Simulation summary

We ran GGA-PBEsol on LiSbSeS (space group Cc) and found that its mean bond length at the S site for 6-fold coordination is 2.749 Å and its mean bond length at the Se site for 6-fold coordination is 2.807 Å.